Calculations on W2MoSiC4 in P3m1 (P3m1 order with 10% unlike pairs) with OFR2 (remark: doubtful: it includes the strain energy of another functional's geometry) yield a total energy minus that of the P3m1 configuration in which 20% of pairs are unlike of -34.34 meV per atom.
With r2SCAN, we obtain for Ca2Ni2GaSn3 in Cm (at p = 0.5 GPa) a length of lattice vector a of 10.92 Å, a unit cell dimension b of 4.189 Å, a cell length c of 7.156 Å, a ρ_calc of 6.327 g/cm3, a mean distance to the closest neighbouring atom of 2.679 Å and a mean distance between the nickel site and the 9 closest atoms of 2.796 Å.